DFT results

Formula  System  Functional  Remark  Total Bader charge of the gas-derived atoms at the transition state [e]  q_Bader summed over the atoms from the gas (adsorbed product state) [e]
a-SiO2 (4.1 F/nm²)  etch step (*O)SiF3 + CF2(g) → SiF3-CF2-*O (CF2 inserting into the Si-O back bond; once the site has reacted with 1 HF), at a site with one Si that starts bonded to F at 1.56, F at 1.57, F at 1.57 and O at 1.61 Å, whose 1.61 Å bond breaks, 1.45 nm² cell  r2SCAN+rVV10  one patch of a glass that a learned potential made; one site of one small amorphous model; the surface is metastable, as it has a lower form; charges from the smooth valence density  -0.10  -0.12